1. Si₂O≡Si• defect at the SiO$_2$/Si$_{0.75}$Ge$_{0.25}$(001) interface, Si$_{0.75}$Ge$_{0.25}$ pseudomorphic to Si, 0.7 Å into the Si0.75Ge0.25 from interface 2, total charge 0, reaction: Si-H + H′2 → Si-H′ + HH′: HISS (remark: one path at one site in one model; the products have a lower arrangement; the same calculation in HSE06 missed its lab check) energy of the final state relative to the neutral passivated site alone and H2 in the gas 0.85 eV